First-principles data

Task: estimate the r2SCAN result for Al3NPAs in P3m1, trigonal.
Answer: V/N 17.5 Å3/atom

Q: What does PBEsol give for hafnium zirconium oxide (HfZr3O8) in Pm, monoclinic ((001) plane strained biaxially by -1.2%)?
A: The first-shell Zr bond distance (max.) is 2.216 Å and the (001) out-of-plane strain is 1.092 %.

Task: estimate the LDA result for Mo4SSe5Te2 in P3m1, trigonal (ordering with P3m1 symmetry, 12% of pairs unlike) (remark: doubtful: the gap is so narrow that the bands may be inverted).
Answer: conduction-band effective mass 0.63 m₀

Q: What does MACE-MPA-0 (machine-learned potential) give for LaIr3 in R-3m (+3% uniaxial strain along [1-100]) (remark: doubtful: the cells may differ in a second way, such as a distortion that only some of them made, so their differences needn't come from the stated change)?
A: The strain energy per atom is 2.953 meV atom⁻¹ and the longitudinal stress in uniaxial tension (+) or compression (−) is 3.856 GPa.

Q: What does PBE give for B2 ScRu in Pm-3m (-3% uniaxial strain along [110])?
A: The minimum optical phonon frequency ω_min at the Γ point (imaginary modes negative) is 200.7 1/cm.

Q: What does GW (G₀W₀@PBE) give for potassium tantalum oxide (KTaO3) in Pm-3m, cubic (under uniaxial strain of +1.5% in the [110] direction)?
A: The calculated E_gap is 3.34 eV.
In experiments on unstrained KTaO3 (perovskite, cubic, Pm-3m), the band gap is 3.62 eV (286 K, second of two analyses, Faraday effect).

Q: What does PBEsol give for gallium aluminum nitride (Ga2AlN3) in P3m1, trigonal (under uniaxial strain of +1.6% in the [0001] direction)?
A: The strain energy per atom is 3.225 meV atom⁻¹ and the longitudinal stress in uniaxial tension (+) or compression (−) is 5.969 GPa.

Q: What does LDA give for Ru3Co in Imm2 (+3% uniaxial strain along [010], other dimensions held)?
A: The total magnetic moment per atom is 0.00 μB per atom.